DFT results

Formula & Space group & Case & Method & Result \\
\hline
LaAu5 & P6/mmm & Ba substituting for La, 1 in 6 & MACE-MPA-0 (machine-learned potential) & ΔE_sub 0.20 eV \\
Pd3Ni3Ge2Si (10-10) & P-62m & t_film = 16.1 Å & HSE06 & calculated VBM–CBM gap 0.00 eV \\
Ca2Au6Sb & P-3m1 & - & HISS & average DOS within approximately ±0.2 eV of the Fermi level 0.251 states/eV per atom \\
BaZrIr & P4/nmm & neutral zirconium self-interstitial (Zr_i), pure-element reservoirs, 24-atom supercell & r²SCAN & formation enthalpy 2.76 eV \\